First-principles data

At the r²SCAN level, interstitial C in Sc3PS2 (space group Immm) shows a binding energy Eb of one inserted C atom of -2.94 eV, a lattice volume expansion due to a single carbon interstitial of 12.9 Å^3 and a change in total magnetization of the cell upon insertion of one C atom of 0.00 μB.
According to r²SCAN, interstitial C in Sr4Zr4O11 (space group Pm) has a binding energy Eb of one inserted C atom of 0.51 eV, a lattice volume expansion due to a single carbon interstitial of 8.2 Å^3 and a change in total magnetization of the cell upon insertion of one C atom of 2 μB.
At the r²SCAN level, a C_i center in cubic Nb3Te (space group Pm-3n, no. 223) shows a binding energy Eb of one inserted C atom of -2.33 eV, a lattice volume expansion due to a single carbon interstitial of 15.1 Å^3 and a change in total magnetization of the cell upon insertion of one C atom of 0.00 μB.
At the r²SCAN level, a C_i center in trigonal Zr6N (space group P-31m, no. 162) shows a binding energy Eb of one inserted C atom of 1.84 eV, a lattice volume expansion due to a single carbon interstitial of 6.0 Å^3 and a change in total magnetization of the cell upon insertion of one C atom of 0.00 μB.
At the r²SCAN level, a C_i center in orthorhombic Gd2Mo3O12 (gadolinium molybdate) (space group Pba2, no. 32) shows a binding energy Eb of one inserted C atom of -3.67 eV, a lattice volume expansion due to a single carbon interstitial of 7.2 Å^3 and a change in total magnetization of the cell upon insertion of one C atom of 0.00 μB.
At the r²SCAN level, a C_i center in tetragonal SnPd6Sb (space group P4/mmm, no. 123) shows a binding energy Eb of one inserted C atom of -2.62 eV, a lattice volume expansion due to a single carbon interstitial of 19.6 Å^3 and a change in total magnetization of the cell upon insertion of one C atom of 0.00 μB.
At the r²SCAN level, a C_i center in monoclinic V2Hf2C3 (space group C2/m, no. 12) shows a binding energy Eb of one inserted C atom of -0.22 eV, a lattice volume expansion due to a single carbon interstitial of 2.1 Å^3 and a change in total magnetization of the cell upon insertion of one C atom of 0.00 μB.
According to r²SCAN, interstitial C in Mg4ZrN4 (space group P-1) has a binding energy Eb of one inserted C atom of -2.85 eV, a lattice volume expansion due to a single carbon interstitial of 5.7 Å^3 and a change in total magnetization of the cell upon insertion of one C atom of 0.00 μB.
At the r²SCAN+rVV10 level, a C_i center in monoclinic Sn3HgSbP (space group P21/m, no. 11) shows a binding energy Eb of one inserted C atom of -2.24 eV, a lattice volume expansion due to a single carbon interstitial of -7.1 Å^3 and a change in total magnetization of the cell upon insertion of one C atom of 0.00 μB.
At the r²SCAN level, a C_i center in monoclinic MoSc3N4 (space group P2/c, no. 13) shows a binding energy Eb of one inserted C atom of -3.83 eV, a lattice volume expansion due to a single carbon interstitial of 14.0 Å^3 and a change in total magnetization of the cell upon insertion of one C atom of 2 μB.
At the r²SCAN+rVV10 level, a C_i center in orthorhombic ordered InAs0.75P0.25 (space group Pmm2, no. 25) (remark: may include the filling of a band) shows a binding energy Eb of one inserted C atom of -4.23 eV.
At the r²SCAN level, a C_i center in rhombohedral ordered Ba0.5Sr0.5O (space group R-3m, no. 166) (remark: with one O atom pushed out of its site) shows a binding energy Eb of one inserted C atom of -4.15 eV and a lattice volume expansion due to a single carbon interstitial of 20.1 Å^3.
According to r²SCAN, a C_i center in rhombohedral ScGdO2 (space group R-3m, no. 166) (remark: may include the filling of a band) has a binding energy Eb of one inserted C atom of -1.07 eV.
According to r²SCAN, a C_i center in beta-platinum(IV) oxide (space group Pnnm, no. 58) has a binding energy Eb of one inserted C atom of -2.68 eV, a lattice volume expansion due to a single carbon interstitial of 11.3 Å^3 and a change in total magnetization of the cell upon insertion of one C atom of 0.00 μB.
According to r²SCAN, a C_i center in triclinic Pd13B2 (space group P-1, no. 2) (remark: in a cell of 15 atoms) has a binding energy Eb of one inserted C atom of -0.93 eV and a lattice volume expansion due to a single carbon interstitial of 8.2 Å^3.
According to r²SCAN, a C_i center in tetragonal Zn2Pt9Sb (space group P4/mmm, no. 123) has a binding energy Eb of one inserted C atom of -1.45 eV, a lattice volume expansion due to a single carbon interstitial of 10.2 Å^3 and a change in total magnetization of the cell upon insertion of one C atom of 0.00 μB.
At the r²SCAN level, a C_i center in tetragonal Pd8Ta (space group I4/mmm, no. 139) shows a binding energy Eb of one inserted C atom of -1.26 eV, a lattice volume expansion due to a single carbon interstitial of 9.3 Å^3 and a change in total magnetization of the cell upon insertion of one C atom of 0.00 μB.
According to r²SCAN, a C_i center in orthorhombic Ni3Si2 (space group Cmcm, no. 63) has a binding energy Eb of one inserted C atom of -2.58 eV, a lattice volume expansion due to a single carbon interstitial of 9.1 Å^3 and a change in total magnetization of the cell upon insertion of one C atom of 0.00 μB.
At the r²SCAN level, a C_i center in orthorhombic TiHf2N (space group Immm, no. 71) shows a binding energy Eb of one inserted C atom of 1.90 eV, a lattice volume expansion due to a single carbon interstitial of 3.8 Å^3 and a change in total magnetization of the cell upon insertion of one C atom of 0.00 μB.
According to r²SCAN, a C_i center in orthorhombic Nb3C (space group Pmmn, no. 59) has a binding energy Eb of one inserted C atom of 0.48 eV, a lattice volume expansion due to a single carbon interstitial of 6.7 Å^3 and a change in total magnetization of the cell upon insertion of one C atom of 0.00 μB.
At the r²SCAN level, interstitial C in Ni2Cu (space group P-3m1) shows a binding energy Eb of one inserted C atom of -0.43 eV, a lattice volume expansion due to a single carbon interstitial of 6.8 Å^3 and a change in total magnetization of the cell upon insertion of one C atom of -3.19 μB.
At the r²SCAN level, a C_i center in orthorhombic V3TiC (space group Pnma, no. 62) shows a binding energy Eb of one inserted C atom of 1.32 eV, a lattice volume expansion due to a single carbon interstitial of 4.8 Å^3 and a change in total magnetization of the cell upon insertion of one C atom of 0.00 μB.
At the PBEsol level, a C_i center in monoclinic Pd6B (space group C2/c, no. 15) shows a binding energy Eb of one inserted C atom of -0.93 eV, a lattice volume expansion due to a single carbon interstitial of 7.7 Å^3 and a change in total magnetization of the cell upon insertion of one C atom of 0.00 μB.
At the PBEsol level, a C_i center in tetragonal Ni4La3P4O2 (space group I4/mmm, no. 139) shows a binding energy Eb of one inserted C atom of -1.17 eV, a lattice volume expansion due to a single carbon interstitial of 11.0 Å^3 and a change in total magnetization of the cell upon insertion of one C atom of 0.00 μB.